Simulation summary

With r2SCAN+rVV10//rev-vdW-DF2, we obtain for the reaction Ru(C2H5)Cp(CO)2* → Ru(cyclo[CCHCHCHCH])(C2H5)(CO)2* + H* on Ru(0001) (remark: the same calculation in rev-vdW-DF2 missed its lab check) an activation barrier from the adsorbed reactant of 0.15 eV and an energy of the transition state relative to the gas-phase reactant of -3.17 eV.
With RPBE//rev-vdW-DF2, we obtain for the reaction Mo(C6H6)* → Mo(cyclo[CCHCHCHCHCH])* + H* on Mo(111) an activation barrier from the adsorbed reactant of 1.28 eV.
With optB88-vdW//rev-vdW-DF2, we obtain for the bond scission of adsorbed CF2O that gives CFO* and F* on iridium (211) (remark: the same calculation in rev-vdW-DF2 missed its lab check) an activation barrier from the adsorbed reactant of 0.30 eV and an energy of the transition state relative to the gas-phase reactant of -0.81 eV.
With r2SCAN+rVV10//rev-vdW-DF2, we obtain for *SiN → *N + *Si on TiSi2(111) (C54 phase, Si-terminated) (remark: the same calculation in rev-vdW-DF2 missed its lab check) an activation barrier from the adsorbed reactant of 0.66 eV.
With r2SCAN+rVV10//rev-vdW-DF2, we obtain for the surface reaction cyclo[C(CH3)(O)CHCHCHCH](a) → CH3C(O)CHCHCHCH(a) on the Rh(111) facet (remark: the same calculation in rev-vdW-DF2 missed its lab check; the slab's lower magnetic state isn't used) an activation barrier from the adsorbed reactant of 0.70 eV.
Calculations on SiH2Br2* → SiHBr2* + H* on the Si-terminated tetragonal MoSi2(112) surface with rev-vdW-DF2 (remark: this method missed its lab check) yield an activation barrier from the adsorbed reactant of 0.39 eV and an energy of the transition state relative to the gas-phase reactant of -0.09 eV.
Calculations on SiH3I* -> SiH3* + I* on PtSi(011) with Si termination, in the b < a < c setting with rev-vdW-DF2 (remark: this method missed its lab check) yield an activation barrier from the adsorbed reactant of 0.12 eV and an energy of the transition state relative to the gas-phase reactant of -0.36 eV.
With optB88-vdW//rev-vdW-DF2, we obtain for CH2N(CH2)CHCH* → CH2NCH2* + C2H2* on Ni-terminated δ-Ni2Si(100) (b < a < c) (remark: the same calculation in rev-vdW-DF2 missed its lab check) an activation barrier from the adsorbed reactant of 1.07 eV.
With r2SCAN+rVV10//rev-vdW-DF2, we obtain for the reaction acac* → CH3C(CH)O* + CH3CO* on Ni/Si-terminated NiSi(111) (acac: acetylacetonate) (remark: the same calculation in rev-vdW-DF2 missed its lab check; the barrier may be too low, as DFT didn't follow the whole path) an activation barrier from the adsorbed reactant of 0.79 eV.
Calculations on the fragmentation of adsorbed SiH2OCH3 into CH3O and SiH2 adspecies on Si-terminated NbSi2(10-12) with optB88-vdW//rev-vdW-DF2 (remark: the same calculation in rev-vdW-DF2 missed its lab check; the surface itself rearranges) yield an activation barrier from the adsorbed reactant of 0.23 eV.